Simulation summary

r²SCAN+rVV10 run on InSBr in R3m, (11-20) surface finished: surface energy = 0.50 J/m2
r²SCAN+rVV10 run on monoclinic Rh5Bi8(110) surface in C2/m finished: surface energy = 0.72 J/m2
r²SCAN+U+rVV10 run on monoclinic Fe10O11 in C2 finished: energy of formation = -1.48 eV/atom
DD-r²SCANH run on monoclinic Si6C6H7 in Cm finished: calculated band gap = 4.21 eV
r2SCAN run on ScPtP in P-62m finished: energy above competing phases = 21 meV/atom, states at Fermi level = 0.13 per eV per atom
r2SCAN run on Na3Li3BeS4 in P63mc finished: energy of formation = -1.35 eV/atom
r2SCAN run on monoclinic NiCu10ZnGe4(10-1) surface in P2_1/m, no spin finished: surface energy = 1.08 J/m2
r²SCAN+rVV10 run on cubic Lu5Se6S2 in P4_332 finished: volume = 26.5 Å³/atom
r2SCAN run on trigonal V5S6 in P-31c finished: shear modulus = 68 GPa, Young's modulus = 163 GPa
r2SCAN run on Mg3Os2O8 in C2/m, (31-1) surface finished: ionization energy = 5.45 eV
r2SCAN run on monoclinic SnTe3 in P2_1 finished: density = 6.26 g/cm³, energy above competing phases = 56 meV/atom, cohesive energy = 2.60 eV/atom, states at Fermi level = 0.29 per eV per atom
r2SCAN run on K2BiPaO6 in P23 finished: volume = 18.1 Å³/atom
r2SCAN run on trigonal BaLa2GeS2(01-13) surface in P-3m1 finished: surface energy = 0.67 J/m2
r2SCAN run on YZr2NbSnC3 in P63mc finished: volume = 15.7 Å³/atom
r2SCAN run on rhombohedral RbHfZr2TaN5 in R3m finished: volume = 13.1 Å³/atom
r²SCAN+rVV10 run on rhombohedral BeCO3 in R-3 finished: net moment = 0.00 μB/atom